Simulation summary

| formula | functional | energy change from the start [eV] |
|---|---|---|
| Si(001) surface with 1 Si removed and 3 Ge and 2 H introduced (configuration 980025) | PBEsol | -0.27 |
| SiC: 4H-SiC with 2 Al, 1 C and 1 N added, and 2 Si removed, in charge state −2, structure 50d97c | PBEsol | -3.61 |
| AlN: AlN with 5 N added, in charge state +2, structure 79bd10 | PBEsol | -0.22 |
| Cu: the Cu(100) surface with 1 Cu, 1 O and 1 H added, structure a1092b | PBEsol | -0.71 |
| SiO2: α-quartz with 1 C, 1 Na and 1 O added, in charge state +1, structure 32755b | PBEsol | -0.02 |
| GaN: GaN with 4 H added, structure 1c67e2 | PBEsol | -1.65 |
| InP: the InP(110) surface with 2 O and 2 H added, and 3 In removed, structure de3a7e | PBEsol | -2.34 |
| Ge: the Ge(001) surface with 1 O, 2 P and 2 H added, structure bfe1fb | PBEsol | 0.02 |
| In2O3: In2O3 with 4 O added, in charge state −2, structure 9fc559 | PBEsol | 0.36 |
| single-layer WSe$_2$ after addition of 1 Au, 1 F and 2 W and removal of 3 Se (structure 686846) | r2SCAN meta-GGA | -5.42 |
| HfO2: monoclinic HfO2 with 1 Mg and 1 O added, in charge state +2, structure 8a713b | PBEsol | -0.36 |
| CdTe: CdTe with 1 In and 1 P added, and 1 Cd and 2 Te removed, in charge state −2, structure bced7d | r2SCAN meta-GGA | -0.03 |
| MoS2: monolayer MoS2 with 1 Mo and 2 S removed, structure 00b862 | PBEsol | -0.09 |
| Ru: the Ru(0001) surface with 3 N and 2 H added, structure 1300c1 | PBEsol | -1.04 |
| InSe: monolayer InSe with 2 O added and 1 Se removed, structure a282ea | PBEsol | 0.08 |
| ZrO2: monoclinic ZrO2 with 2 Al and 1 O added, and 2 Zr removed, in charge state −1, structure eb7a87 | r2SCAN meta-GGA | -1.04 |
| Al2O3: α-Al2O3 with 1 Al and 1 H added, in charge state +2, structure 92a87c | PBEsol | -3.10 |